DFT results

HSEsol gives a (10$\bar{1}$0)-oriented hexagonal SnC surface in No. 186 (9.2 Å layer with hydrogen surface passivation) a computed E$_{gap}$ of 2.71 eV. PET-OMat-S (machine-learned potential) predicts that hexagonal Ga$_2$AuBi$_3$ in No. 191 has a ΔE$_f$ of 0.08 eV per atom.